With optB88-vdW, we obtain for the CdCoIrSi(110) surface [P4mm, #99] (6.0 Å slab) (remark: doubtful: it includes the strain energy of another functional's geometry) an E_surf of 1.76 J m⁻². Calculations on the AlScIn₂As₄(11-20) surface [P3m1, #156] (8.4 Å slab) with DFT (LDA) yield a conduction band minimum below the vacuum level of 4.08 eV. Calculations on Janus PtSSe with DFT (LDA) yield an avg. Fermi velocity vF of 4.149 10⁵ m/s. Calculations on TiSnSSe3 [Pm] with PBE+D3(BJ) yield a near-Fermi-level density of states (DOS, window half-width ≈ 0.4 eV) of 0.305 states/eV per atom. With MACE-MPA-0+D3(BJ) (machine-learned potential), we obtain for wurtzite copper(I) chloride [P6₃mc, #186] a heat of formation of -0.46 eV per atom. Experimentally, CuCl (nantokite, F-43m) has a formation enthalpy of -137.2 kJ/mol, or -0.711 eV/atom (298 K). With DFT-PBE, we obtain for the rock salt titanium nitride(001) surface [Fm-3m, #225] (8.4 Å slab) a near-Fermi-level density of states (DOS, window half-width ≈ 0.2 eV) of 0.529 states/eV per atom. With DFT-r2SCAN, we obtain for a substitutional iron impurity at the aluminum site (12-fold site) in Al₂CuIr [Cmme, #67] (1 in every 16 substituted) a near-Fermi-level density of states (DOS, window half-width ≈ 0.4 eV) of 0.124 states/eV per atom, a spin polarization near the Fermi level of -27.53 %, a net spin magnetic moment per cell of 3.937 μ_B and a maximum local spin moment of 3.108 μ_B. With DFT-PBE, we obtain for a neutral O interstitial in α′-Ag3In [Pm-3m] (32-atom cell) a near-Fermi-level density of states (DOS, window half-width ≈ 0.4 eV) of 0.292 states/eV per atom.